Calculated properties

Crystal & Symmetry & System & Functional & Remark & Strain-induced change in formation energy of the defect in charge state -2 with the Fermi level at the valence band maximum, most favourable orientation, (001) biaxial strain of -2% [meV] & Strain-induced change in formation energy of the defect in charge state -2 with the Fermi level at the valence band maximum, most favourable orientation, (001) biaxial strain of +2% [meV] & Change in defect formation energy at +1% strain under uniaxial stress along [110] for charge state -2, most favorable orientation, Fermi level at the VBM [meV] \\
\hline
zinc-blende Si0.5Ge0.5 & F-43m & H-Ga pair (H_{i}–Ga_{Si}), an ordered alloy, in its lowest form at each charge & HSE06 & the pair may not be bound; a charge isn't stable at this strain; not checked against measurements & -132 & -452 & -113 \\